Simulation summary

Task: estimate the HSE06 result for LaAg6Al6 (C2/m).
Answer: electronic density of states near the Fermi level (within about 0.4 eV) 0.257 states/eV per atom

Task: estimate the AM05 result for Ag substituting for Al in fluorite-type PtAl2 (Fm-3m) (1 in 16).
Answer: electronic density of states near the Fermi level (within about 0.4 eV) 0.392 states/eV per atom

Task: estimate the PET-OMAD-S (machine-learned potential) result for Sc2Hf3N4 (P-3m1) (remark: without LO-TO splitting).
Answer: highest optical phonon frequency at Γ 570 1/cm

Q: What does r²SCAN+rVV10 give for Ni_{Ga} in chalcopyrite copper gallium selenide (substitution level 1/10) (remark: doubtful: the moment doesn't fit the electron count, so bands are partly filled on this k-mesh)?
A: The calculated largest eigenvalue gap in the neighborhood of the Fermi level is 0.303 eV and the calculated energy separation between the highest filled and lowest empty states is 0.000 eV.
Experiment gives undoped CuGaSe2 (chalcopyrite, I-42d) a band gap of 1.7 eV.